DFT-PBE gives a (100) slab of Ni2GeSi (space group Pmn2_1) (10.1 Å film) (remark: doubtful: it includes the strain energy of another functional's geometry) a surface formation energy of 1.63 J/m^2.

DFT-PBEsol gives a (10-10) slab of LuS (space group P6_3/mmc) (15.7 Å film) a surface formation energy of 1.05 J/m^2.

DFT-PBEsol gives a (100) slab of ZnMg4O5 (space group C2/m) (4.3 Å film) a surface formation energy of 3.07 J/m^2.

DFT (r2SCAN) predicts that the (001) surface of MnP (space group Pnma) (8.7 Å film) (remark: doubtful: it includes the strain energy of another functional's geometry) has a surface formation energy of 2.42 J/m^2.

r2SCAN+SOC predicts that a (010) slab of TiHfGe2 (space group P2_1/m) (11.4 Å film) (remark: doubtful: it includes the strain energy of another functional's geometry) has a surface formation energy of 1.58 J/m^2.

DFT (r2SCAN) gives a (11-20) slab of SrRbCO3F (space group P-6m2) (10.5 Å film) a surface formation energy of 0.51 J/m^2.

DFT-PBEsol predicts that a (10-10) slab of GaSc2N3 (space group P-3m1) (8.2 Å film) (remark: doubtful: it includes the strain energy of another functional's geometry) has a surface formation energy of 2.80 J/m^2.

optB86b-vdW gives a (11-20) slab of NiCoAs2 (space group P-3m1) (5.4 Å film) (remark: doubtful: it includes the strain energy of another functional's geometry) a surface formation energy of 1.46 J/m^2.